Simulation summary

SCAN predicts that CaMgSnPBr3 [Pmmm] has a formation energy from the elements of -1.24 eV/atom.
BLYP+D3 gives Zn2PBr [R3m] a formation energy from the elements of -0.53 eV/atom.
GGA-PBE gives Mo3GeSi5 [Cm] a formation energy from the elements of -0.40 eV/atom.
PET-MAD-S 1.6+D3(BJ) (machine-learned potential) predicts that the cesium rubidium lead chloride CsRb3PbCl6 [R-3c] has a formation energy from the elements of -2.09 eV/atom.
GGA-PBE predicts that MoWP2O10 [P4mm] (remark: doubtful: it includes the strain energy of another functional's geometry) has a formation energy from the elements of -1.96 eV/atom.
GGA-PBE gives Co4SiGe [Pmc21] (remark: doubtful: it includes the strain energy of another functional's geometry) a formation energy from the elements of -0.22 eV/atom.
RPBE gives PtPdGeSi [P21/m] (remark: doubtful: it includes the strain energy of another functional's geometry) a formation energy from the elements of -0.51 eV/atom.
MACE-MPA-0 (machine-learned potential) gives Ag2Cr3Se6Te [P-62m] a formation energy from the elements of -0.28 eV/atom.
r2SCAN+SOC gives Ti3Hf2C2N3 [R3m] (remark: doubtful: it includes the strain energy of another functional's geometry) a formation energy from the elements of -1.59 eV/atom.
GGA-PBE predicts that Pb4Hf2Sb2O13 [Imm2] (remark: doubtful: it includes the strain energy of another functional's geometry) has a formation energy from the elements of -1.93 eV/atom.
PET-OMat-S (machine-learned potential) gives the manganese iron selenide MnFeSe2 [P-3m1] a formation energy from the elements of -0.24 eV/atom.
GGA-PBEsol gives the gallium vanadium germanide GaVGe2 [P3m1] a formation energy from the elements of 0.11 eV/atom.
LDA predicts that Zr3Ag3Sn2 intermetallic [P4mm] has a formation energy from the elements of -0.30 eV/atom.
WC predicts that a sheet of Ga8TeSe3S4 has a formation energy from the elements of -0.58 eV/atom.
PET-OMAD-S+D3(BJ) (machine-learned potential) predicts that a sheet of In2SeS [R3m] (1 layer) has a formation energy from the elements of -0.40 eV/atom.
GGA-PBE gives Nb2As3P [C2/m] a formation energy from the elements of -0.57 eV/atom.
GGA-PBE gives Ge2N2O [Cmc21] a formation energy from the elements of -0.51 eV/atom.
GGA-PBEsol gives Ca3La3Pb2 intermetallic [R-3m] a formation energy from the elements of -0.38 eV/atom.
SevenNet-l3i5 (machine-learned potential) gives orthorhombic tridymite (SiO2) [C2221] a formation energy from the elements of -2.80 eV/atom. In experiments on SiO2 (phase not stated), the formation enthalpy is -908.3 kJ/mol (298 K).
PET-OMat-S (machine-learned potential) gives ScH2Cl [P6/mmm] a formation energy from the elements of -1.03 eV/atom.
LDA predicts that Cd3InGaSnO8 [Cm] has a formation energy from the elements of -1.70 eV/atom.
PET-MAD-S 1.6 (machine-learned potential) gives Ge3Sn [Pmn21] a formation energy from the elements of 0.04 eV/atom.
LDA predicts that Bi4SSe5 [C2/m] (remark: doubtful: it includes the strain energy of another functional's geometry) has a formation energy from the elements of -0.37 eV/atom.
r²SCAN gives Ga2AlAs3 [Imm2] a formation energy from the elements of -0.51 eV/atom.